First-principles data

IrPd5As (P4/mmm, No. 123) by DFT (r2SCAN) -> electronic density of states near the Fermi level (within about 0.2 eV) 0.726 states/eV per atom, spin polarisation of the electronic states near the Fermi level -29.29 %, maximum local spin moment 1.073 μB
trigonal barium silicide (P-3m1, No. 164), uniaxially strained by -1.6% along [11-20] by DFT (PBEsol) -> electronic density of states near the Fermi level (within about 0.2 eV) 0.358 states/eV per atom, ⟨vF⟩ 5.923 10⁵ m/s, free-carrier plasma energy averaged over all directions 4.042 eV, (ρλ)_avg over directions 20.83 10⁻¹⁶ Ω m², E_strain 1.963 meV atom⁻¹, uniaxial stress (tension positive) -1.572 GPa